Simulation summary

According to DFT (LDA), Mg8Ga (I4/mmm) has a D(E) averaged from about 0.4 eV below to about 0.4 eV above EF of 0.399 states/eV per atom. At the DFT (PBEsol) level, a neutral Si-site vacancy (VSi) (site 4 of 7) in PdNi7GeSi7 (Pm) (32 atoms/cell) shows a D(E) averaged from about 0.4 eV below to about 0.4 eV above EF of 0.308 states/eV per atom. At the r2SCAN+SOC level, a neutral Pd vacancy (next to 2 Au and 10 Pd) in Pd8Au (I4/mmm) (27-atom cell) shows a D(E) averaged from about 0.4 eV below to about 0.4 eV above EF of 1.548 states/eV per atom. According to DFT (r2SCAN), Hf substituting for Nb (Hf_Nb) in niobium vanadium antimonide NbVSb4 (Cm) (substitution level 1/6) has a D(E) averaged from about 0.4 eV below to about 0.4 eV above EF of 0.342 states/eV per atom. According to DFT (PBEsol), B substituting for C (BC) (site 4 of 4) in ordered Ta0.875Nb0.125C (P2/m) (substitution level 1/16) has a D(E) averaged from about 0.4 eV below to about 0.4 eV above EF of 0.314 states/eV per atom. At the hybrid DFT (HSE06) level, In substituting for Sn (InSn) (5-fold site) in intermetallic SrRh2Sn2 (Cmme) (substitution level 1/12) shows a D(E) averaged from about 0.4 eV below to about 0.4 eV above EF of 0.402 states/eV per atom. According to DFT (PBEsol), Mg substituting for Ti (MgTi) in corundum-type Ti2O3 (R-3c) (substitution level 1/16) has a D(E) averaged from about 0.4 eV below to about 0.4 eV above EF of 0.491 states/eV per atom. According to hybrid DFT (HSE06), MnFe2Si (Fm-3m) (remark: doubtful: the run may have ended in a false, metastable or unconverged electronic or spin state) has a D(E) averaged from about 0.4 eV below to about 0.4 eV above EF of 0.616 states/eV per atom, a spin polarization near EF of -50.44 % and a largest local spin magnetic moment μ_spin of 2.885 Bohr magnetons. According to DFT (r2SCAN), the vanadium oxide VO2 (I4/m) has a D(E) averaged from about 0.4 eV below to about 0.4 eV above EF of 0.397 states/eV per atom, a spin polarization near EF of 99.97 % and a largest local spin magnetic moment μ_spin of 0.921 Bohr magnetons. According to DFT (r2SCAN), Pb substituting for Pt (PbPt) in barium platinum nitride BaPtN (P42/mmc) (substitution level 1/8) has a D(E) averaged from about 0.4 eV below to about 0.4 eV above EF of 0.396 states/eV per atom. According to r2SCAN+rVV10, Ga substituting for Hf (GaHf) in hafnium silicide Hf2Si (I4/mcm) (substitution level 1/16) has a D(E) averaged from about 0.4 eV below to about 0.4 eV above EF of 0.464 states/eV per atom. At the DFT (r2SCAN) level, Pb substituting for Al in Gd3AlO (C222) (1 in 6) shows a D(E) averaged from about 0.4 eV below to about 0.4 eV above EF of 0.560 states/eV per atom, a net spin magnetic moment per cell of 0.035 Bohr magnetons and a largest local spin magnetic moment μ_spin of 7.112 Bohr magnetons. At the optB88-vdW level, Cu substituting for Mg (site 2 of 5) in Mg15Sb (P-6m2) (1 in 45) shows a D(E) averaged from about 0.4 eV below to about 0.4 eV above EF of 0.351 states/eV per atom. At the DFT (r2SCAN) level, intermetallic Zr6MnCu (Cmmm) shows a D(E) averaged from about 0.4 eV below to about 0.4 eV above EF of 0.995 states/eV per atom. At the DFT (r2SCAN) level, Nb3W3Mo2 (Immm) shows a D(E) averaged from about 0.4 eV below to about 0.4 eV above EF of 0.500 states/eV per atom. At the mBEEF level, neutral antisite Ni on the B sublattice (NiB) (3-fold site) in cerium nickel boride CeNiB4 (I4/mmm) (24 atoms/cell) shows a D(E) averaged from about 0.4 eV below to about 0.4 eV above EF of 0.947 states/eV per atom.